Computed values

## RhNiAl2 in Pmma
DFT-PBEsol results
average DOS within approximately ±0.2 eV of the Fermi level: 0.424 states/eV per atom
Voigt–Reuss–Hill shear modulus: 66.57 GPa
polycrystalline Young's modulus (Hill): 178.9 GPa
E − E(P4/mmm): 2.22 meV/atom
Poisson's ratio from the Hill-averaged bulk and shear moduli: 0.344
longitudinal wave velocity of the polycrystalline aggregate: 6.248 km s⁻¹

## Si2TiS3Se3 in P3m1
rVV10 results
average DOS within approximately ±0.2 eV of the Fermi level: 0.103 states/eV per atom
Voigt–Reuss–Hill shear modulus: 24.73 GPa
polycrystalline Young's modulus (Hill): 61.86 GPa
C11: 141.6 GPa
C12: 38.31 GPa
C13: 12.76 GPa

## ZnRh2In in Fm-3m, at the lattice parameters of FeRh2In
DFT (LDA) results
average DOS within approximately ±0.2 eV of the Fermi level: 0.306 states/eV per atom
avg. Fermi velocity vF: 6.938 10⁵ m/s

## Sc3Zn2Ga in P-3m1
WC results
average DOS within approximately ±0.2 eV of the Fermi level: 0.801 states/eV per atom

## Ti2AgNiAl2 in P-6m2
DFT (LDA) results
average DOS within approximately ±0.2 eV of the Fermi level: 0.950 states/eV per atom

## ordered NbAs0.25P0.75 in Pmm2
LAK results
average DOS within approximately ±0.2 eV of the Fermi level: 0.112 states/eV per atom

## C15 ZrCr2 in Fd-3m
HSEsol results
average DOS within approximately ±0.2 eV of the Fermi level: 0.452 states/eV per atom

## Ta4GaGeC2 in P-6m2
SOGGA results
average DOS within approximately ±0.2 eV of the Fermi level: 0.376 states/eV per atom

## LaAu2Pt3 in Cmmm
DFT-PBEsol results
average DOS within approximately ±0.2 eV of the Fermi level: 0.551 states/eV per atom
Voigt–Reuss–Hill shear modulus: 59.75 GPa
polycrystalline Young's modulus (Hill): 160.2 GPa
unscreened plasma energy averaged over polarisation directions: 4.537 eV
direction-averaged ρλ: 13.00 10⁻¹⁶ Ω m²
Poisson's ratio from the Hill-averaged bulk and shear moduli: 0.341

## LaPtO4 in P-1, at the lattice parameters of LaNiO4
hybrid DFT (HSE06) results
remark: doubtful: the run may have ended in a false, metastable or unconverged electronic or spin state
average DOS within approximately ±0.2 eV of the Fermi level: 0.317 states/eV per atom

## gamma-molybdenum monocarbide in P-6m2, +2% (0001) biaxial strain
TM results
average DOS within approximately ±0.2 eV of the Fermi level: 0.220 states/eV per atom
avg. Fermi velocity vF: 5.493 10⁵ m/s
energy relative to the unstrained structure: 19.19 meV/atom
half-trace of the in-plane stress tensor (compression negative): 14.58 GPa

## CaCu5-type SrPt5
TASK results
average DOS within approximately ±0.2 eV of the Fermi level: 0.538 states/eV per atom

## TaCu2 in I4/mmm
DFT-PBEsol results
average DOS within approximately ±0.2 eV of the Fermi level: 0.774 states/eV per atom
avg. Fermi velocity vF: 5.517 10⁵ m/s

## quaternary Heusler MnCoNiSn
r2SCAN+rVV10 results
average DOS within approximately ±0.2 eV of the Fermi level: 0.247 states/eV per atom
avg. Fermi velocity vF: 7.187 10⁵ m/s
spin polarization near EF: 25.10 %
highest spin moment of any atom: 3.861 Bohr magnetons

## HfSc3Ir2 in Fmm2, at the lattice parameters of HfSc3Co2
DFT (r2SCAN) results
average DOS within approximately ±0.2 eV of the Fermi level: 1.004 states/eV per atom

## Mg2Cu in P63/mmc, on the lattice of Mg2Pd
AM05 results
average DOS within approximately ±0.2 eV of the Fermi level: 0.301 states/eV per atom